First-principles data

With r2SCAN, we obtain for an isolated Cu impurity in monoclinic Ru2Rh3 (No. 12) a ΔH_sol(Cu) of 0.28 eV, a copper solution energy E_sol at saturation of 0.28 eV, a lattice volume change per dissolved copper atom of -1.2 Å3 and a heat of solution at saturation minus that from the element of 0.00 eV.
With r2SCAN, we obtain for an isolated Cu impurity in orthorhombic HfTi2N4 (No. 63) a ΔH_sol(Cu) of 2.13 eV, a copper solution energy E_sol at saturation of 2.13 eV, a lattice volume change per dissolved copper atom of 7.8 Å3 and a heat of solution at saturation minus that from the element of 0.00 eV.